formula	system	functional	remark	length of the new Ta-F bond in the product [Å]
OH-functionalized amorphous Ta2O5 at 4.7 OH/nm²	etch step *Ta + *OH + HF(g) → *Ta-F + H2O(g) (HF turning OH into H2O), initial-state d(Ta–O) = 1.90, 1.90, 1.90, 2.04, 2.09, 2.10 Å, 1.27 nm² surface cell	r2SCAN+rVV10	one patch of a glass that a learned potential made; the surface is metastable, as it has a lower form	1.93